Computed values

| formula | space group | system | theory | result |
|---|---|---|---|---|
| Bi₂CaCu₂Na₂ | R3̄m | - | DFT (PBEsol) | single-crystal elastic constant C33 39.44 GPa; single-crystal elastic constant C44 19.46 GPa; Poisson's ratio (Voigt–Reuss–Hill average) 0.235; speed of sound (longitudinal, polycrystalline) 3.277 km/s; vt (polycrystal) 1.930 km/s; Debye temperature from elastic constants 219.9 K |
| Gd2B3C2 | Cmmm | +1.5% uniaxial strain along [001] | HSEsol | magnetic moment per atom 2.1 μB per atom |
| As₄SO₇ | P1̄ | - | r2SCAN+D3(BJ) | calculated Eg (direct) 3.509 eV |
| Zn₂AgCu₃Si₂S₈ | C2 | - | DFT (PBEsol) | ΔEf -0.6 eV/atom |
| Sn₃HfS₆Se₂ | P3m1 | +3% biaxial strain parallel to (101̄0) | HSE06+D3 | atomic volume 25 Å^3/atom |
| VBiCl₆ | R3̄ | - | HSEsol | largest local magnetic moment (spin contribution) 1.877 μB |
| TiCoMnSi₂ | I4̄m2 | - | HSE06 hybrid DFT | magnetic moment per atom 0.9 μB per atom |
| La₆C₂BiSb | Fm3̄m | - | MACE-MPA-0 (machine-learned potential) | G_Hill 24.02 GPa; VRH Young's modulus 62.83 GPa; single-crystal elastic constant C11 88.17 GPa; single-crystal elastic constant C12 37.68 GPa; single-crystal elastic constant C44 23.24 GPa; Poisson's ratio (Voigt–Reuss–Hill average) 0.308 |
| VAlMg₂O₆ | R3 | - | DSH | calculated Eg (direct) 4.751 eV |
| SnIn₂C | P6₃/mmc | - | DFT-LDA | calculated band-gap energy 0.0 eV |
| AgYSi | P6₃/mmc | - | PET-OMat-S (machine-learned potential) | atomic volume 21 Å^3/atom |
| HfSc2Pt2Ag3 | Amm2 | at 20 GPa | r2SCAN meta-GGA | mean density of states in a window of roughly ±0.2 eV centred on EF 0.490 states/eV per atom |